DFT results

| Crystal | Symmetry | Method | Result | measured |
|---|---|---|---|---|
| ScSb3Te6 | R-3m | r2SCAN+rVV10 | calculated density 6.03 g/cm^3; ΔE vs. competing phases 8 meV per atom; crystal binding energy relative to isolated atoms 3.21 eV per atom | - |
| InDy2Te | Cmcm | r2SCAN+rVV10 | modulus of rigidity 38 GPa; E 96 GPa | - |
| (13-1) Al2W3GeSi3 surface | C2 | DFT (r2SCAN) | surface energy 2.06 J m-2 | - |
| (100) cubic CdTe surface | - | r2SCAN+rVV10 | ionization potential 5.50 eV | CdTe (F-43m): ionisation energy 5.8 eV |